First-principles data

- monoclinic RbSr$_2$NpO$_6$ (P2$_1$/c, #14): r²SCAN formation energy per atom -2.9 eV per atom
- monoclinic Rb$_3$Mg$_2$PaO$_6$ (C2/m, #12): r²SCAN calculated minimum direct energy gap 3.69 eV, calculated SOC-corrected band gap 3.39 eV
- LaGeTe3 (P21/c): HSE06 calculated minimum direct energy gap 1.70 eV, calculated SOC-corrected band gap 1.22 eV, calculated lowest direct bandgap including spin-orbit interaction 1.48 eV
- monoclinic Rb$_2$Y$_2$PtO$_6$ (C2/m, #12): r²SCAN shifted to the HSE06 gap absorption threshold for vertical transitions at α = 1 μm⁻¹ 4.10 eV, calculated E$_{onset}$ − E$_g$ 0.06 eV, absorption threshold for vertical transitions at α = 10 μm⁻¹ 4.22 eV, 589 nm absorption coefficient due to k-conserving transitions 0.00 per μm, ideal PCE at 0.5 μm absorber thickness (direct transitions only) 0.0 %
- tetragonal SrPd$_2$GeSi (I4mm, #107): r²SCAN elastic modulus c$_{11}$ 156 GPa, elastic modulus c$_{12}$ 49.9 GPa, elastic modulus c$_{13}$ 71.3 GPa, elastic modulus c$_{33}$ 127 GPa, elastic modulus c$_{44}$ 50.4 GPa, elastic modulus c$_{66}$ 31.2 GPa
- Zn(H2PO2)2 (Pmma): r²SCAN+rVV10 linear pressure coefficient of E$_g$ -68.3 meV/GPa, calculated dE_g/d ln V 2.10 eV, calculated volume deformation potential of the minimum direct band gap 1.17 eV, bulk modulus 30.7 GPa
- trigonal LaGeTeO$_6$ (P312, #149): r²SCAN B$_0$ 142 GPa
- tetragonal Ni$_4$ZnGa$_3$ (P4/mmm, #123): r²SCAN absorption cross section per unit volume of a small sphere in water from 400 to 700 nm 25 μm²/μm³, absorption cross section per unit volume of a small sphere in water from 700 to 1350 nm 8.2 μm²/μm³
- Mg8Zn2Ga3 (Cmmm): r²SCAN volume 21 Å³/atom
- C10H40Mn2N10S6Sn2 (P-1): r²SCAN+rVV10 m$_e$* (10° from a*) 4.9 m0, electron effective mass m$_e$* (8° off the b-axis) 5.9 m0, electron m* at 8° relative to the a–b plane normal 21 m0
- monoclinic CaY$_2$Pd$_4$Ga$_2$ (C2/m, #12): r²SCAN average net Bader charge per Ca atom 1.43 e, average net Bader charge per Y atom 1.68 e, average net Bader charge per Pd atom -1.16 e, average net Bader charge per Ga atom -0.08 e
- triclinic MnPd$_3$Au$_6$ (P$\bar{1}$, #2): r²SCAN volume 16 Å³/atom